First-principles data

[ωB97M-V/SMD//B3LYP-D4] aqueous etch step in which water breaks the Si-H bond of Si(SiH3)2F-H (cluster model for silicon) with the aid of NH3, 3 added explicit waters, c(etchant) = 1 mol/L, along the associative path (remark: this method missed its lab check; the change with temperature is unreliable): Gibbs energy barrier at 80 °C (largest rise from the reactants or any minimum reached first) = 65.7 kJ/mol, log10 of the Eyring rate per bond in s⁻¹ (80 °C, 1 mol/L of etchant) = 3.1
[transition-state theory with Eckart tunneling on ωB97M-V//ωB97X-D3(BJ)] gas-phase protolysis TiH(CH3)Cp2 + H2 → TiH2Cp2 + CH4 (remark: this method missed its lab check on rates; part of the path wasn't followed, so the barrier may be higher): log10 of the rate constant in cm³ molecule⁻¹ s⁻¹ (100 °C, high-pressure limit) = -20.1, log10 of the rate constant in cm³ molecule⁻¹ s⁻¹ (200 °C, high-pressure limit) = -18.7, log10 of the rate constant in cm³ molecule⁻¹ s⁻¹ (300 °C, high-pressure limit) = -17.8, log10 of the rate constant in cm³ molecule⁻¹ s⁻¹ (400 °C, high-pressure limit) = -17.2
[HSE] Si2CN4 (Aea2, #41), Rh substituting for C: highest stable charge = 1 e
[dielectric-dependent range-separated hybrid r²SCAN] W_Se in free-standing monolayer 2H-MoSe2 (remark: such values missed their lab check): transition level above valence band (+2/+1) = -0.06 eV, transition level below conduction band (+2/+1) = 2.49 eV, transition level relative to the vacuum level (+2/+1) = -6.04 eV, transition level above valence band (+1/0) = 1.07 eV, transition level below conduction band (+1/0) = 1.37 eV, transition level relative to the vacuum level (+1/0) = -4.92 eV